First-principles data

Crystal	Space group	Method	Remark	Result	observed
trigonal Bi2SrO6	P-31m, #162	DFT (r2SCAN)	-	electrons' distance to the next band at their edge 2.27 eV; holes' least distance to the next band, among the states near their edge 0.08 eV; hole mass in the lightest direction 2.82 mₑ; hole mass in the heaviest direction 9.53 mₑ; distance from the holes' edge to the other spin's 0.00 eV; holes' distance to the next band at their edge 0.42 eV	-
cubic Sn2Pr2O7	Fd-3m, #227	DFT (r2SCAN)	-	electrons' distance to the next band at their edge 1.66 eV; holes' least distance to the next band, among the states near their edge 0.00 eV; hole mass in the lightest direction 2.01 mₑ; hole mass in the heaviest direction 2.01 mₑ; distance from the holes' edge to the other spin's 0.00 eV; holes' distance to the next band at their edge 0.00 eV	-
monoclinic WBaN3	P21/c, #14	DFT (r2SCAN)	-	electrons' distance to the next band at their edge 0.44 eV; holes' least distance to the next band, among the states near their edge 0.00 eV; hole mass in the lightest direction 0.63 mₑ; hole mass in the heaviest direction 4.62 mₑ; distance from the holes' edge to the other spin's 0.00 eV; holes' distance to the next band at their edge 0.14 eV	-
orthorhombic RhBiO3	Pnma, #62	DFT (r2SCAN)	-	electrons' distance to the next band at their edge 0.24 eV; holes' least distance to the next band, among the states near their edge 0.00 eV; hole mass in the lightest direction 1.53 mₑ; hole mass in the heaviest direction 1.95 mₑ; distance from the holes' edge to the other spin's 0.00 eV; holes' distance to the next band at their edge 0.28 eV	-
tetragonal SnIn2Te	I-42d, #122	r²SCAN+rVV10	-	electrons' distance to the next band at their edge 1.41 eV; holes' least distance to the next band, among the states near their edge 0.00 eV; hole mass in the lightest direction 0.46 mₑ; hole mass in the heaviest direction 0.50 mₑ; distance from the holes' edge to the other spin's 0.00 eV; holes' distance to the next band at their edge 0.03 eV	-
orthorhombic ScYS3	Pnma, #62	DFT (r2SCAN)	-	electrons' distance to the next band at their edge 0.00 eV; holes' least distance to the next band, among the states near their edge 0.10 eV; hole mass in the lightest direction 0.29 mₑ; hole mass in the heaviest direction 2.03 mₑ; distance from the holes' edge to the other spin's 0.00 eV; holes' distance to the next band at their edge 0.17 eV	-
tetragonal SnGe2O6	P42/mnm, #136	r²SCAN+rVV10	-	electrons' distance to the next band at their edge 3.08 eV; holes' least distance to the next band, among the states near their edge 0.41 eV; hole mass in the lightest direction 1.33 mₑ; hole mass in the heaviest direction 1.91 mₑ; distance from the holes' edge to the other spin's 0.00 eV; holes' distance to the next band at their edge 0.80 eV	-
monoclinic Ca2P2Se6	P21/c, #14	DFT (r2SCAN)	-	electrons' distance to the next band at their edge 0.32 eV; holes' least distance to the next band, among the states near their edge 0.00 eV; hole mass in the lightest direction 1.08 mₑ; hole mass in the heaviest direction 3.30 mₑ; distance from the holes' edge to the other spin's 0.00 eV; holes' distance to the next band at their edge 0.24 eV	-
orthorhombic CsBr3	Pnma, #62	DFT (r2SCAN)	-	electrons' distance to the next band at their edge 0.00 eV; holes' least distance to the next band, among the states near their edge 0.00 eV; hole mass in the lightest direction 1.75 mₑ; hole mass in the heaviest direction 30.92 mₑ; distance from the holes' edge to the other spin's 0.00 eV; holes' distance to the next band at their edge 0.00 eV	-
orthorhombic Y2SrSe4	Pnma, #62	r²SCAN+rVV10	-	electrons' distance to the next band at their edge 0.52 eV; holes' least distance to the next band, among the states near their edge 0.05 eV; hole mass in the lightest direction 0.35 mₑ; hole mass in the heaviest direction 2.09 mₑ; distance from the holes' edge to the other spin's 0.00 eV; holes' distance to the next band at their edge 0.25 eV	-
laurionite (PbOHCl)	-	DFT (r2SCAN)	-	electrons' distance to the next band at their edge 0.32 eV; holes' least distance to the next band, among the states near their edge 0.04 eV; hole mass in the lightest direction 1.08 mₑ; hole mass in the heaviest direction 2.51 mₑ; distance from the holes' edge to the other spin's 0.00 eV; holes' distance to the next band at their edge 0.36 eV	-
orthorhombic TiIn2O5	Pnma, #62	DFT (r2SCAN)	-	electrons' distance to the next band at their edge 1.04 eV; holes' least distance to the next band, among the states near their edge 0.00 eV; hole mass in the lightest direction 3.40 mₑ; hole mass in the heaviest direction 17.75 mₑ; distance from the holes' edge to the other spin's 0.00 eV; holes' distance to the next band at their edge 0.00 eV	-
cubic GaAs	-	r²SCAN+rVV10	-	electrons' distance to the next band at their edge 3.00 eV; holes' least distance to the next band, among the states near their edge 0.00 eV; hole mass in the lightest direction 0.35 mₑ; hole mass in the heaviest direction 0.35 mₑ; distance from the holes' edge to the other spin's 0.00 eV; holes' distance to the next band at their edge 0.00 eV	hole mass 0.51 m_e (density-of-states)
tetragonal InSc3S6	I41/amd, #141	r²SCAN+rVV10	-	electrons' distance to the next band at their edge 0.59 eV; holes' least distance to the next band, among the states near their edge 0.00 eV; hole mass in the lightest direction 1.24 mₑ; hole mass in the heaviest direction 9.18 mₑ; distance from the holes' edge to the other spin's 0.00 eV; holes' distance to the next band at their edge 0.00 eV	-
trigonal Be2MgP2	P-3m1, #164	r²SCAN+rVV10	or more	electrons' distance to the next band at their edge 5.00 eV	-
thortveitite-type Sc2Ge2O7	-	DFT (r2SCAN)	-	electrons' distance to the next band at their edge 0.53 eV; holes' least distance to the next band, among the states near their edge 0.05 eV; hole mass in the lightest direction 4.13 mₑ; hole mass in the heaviest direction 9.96 mₑ; distance from the holes' edge to the other spin's 0.00 eV; holes' distance to the next band at their edge 0.28 eV	-